DFT results

## aminated m-HfO2(001) (3.8 μ-NH2 nm⁻², 3.8 μ-OH nm⁻²), surface Hf atom (bonded to 6 O, and to F of the adsorbate; 1.6 Å below the adsorbate-free surface's top heavy atom) beside reacted F2 (split into F (on N) and F (on Hf)), coverage 0.95 per nm²
HSE06 ΔSCF on r2SCAN+rVV10 geometries results
remark: its lab check passed, but had no case like this; the surface is metastable, as it has a lower form; its calibration, in a metal, may not carry over; other products may be lower; less sure for a transition metal in a compound
binding energy Eb of the hafnium 4f7/2 level with respect to the vacuum level of the surface without adsorbates (calibrated to one measured line): 21.00 eV